Calculated properties

* 4H-SiC, iron replacing carbon (Fe_C), 4H polytype, C_k site, charge +1, 1 unpaired e⁻, off-site Fe (in effect an interstitial adjacent to a vacancy): HSE06 (remark: from a small supercell, whose images affect the defect strongly) d(Fe–C) for the nearest C atom among the neighbours of Fe and of its original site 2.19 angstrom, Fe–C bond-stretching force constant (closest C atom among the neighbours of Fe and of its original site) 4.2 eV/Å², Fe–C distance for the 2nd nearest C atom among the neighbors of Fe and of its initial site 2.25 angstrom, Fe–C bond-stretching force constant k (2nd closest C among the neighbours of Fe and of its original site) 2.8 eV/Å², distance r(Fe–C) to the 3rd nearest of the C atoms adjacent to Fe or to its site before relaxation 2.37 angstrom, Fe–C bond-stretching force constant (3rd closest C atom among the neighbours of Fe and of its original site) 1.4 eV/Å²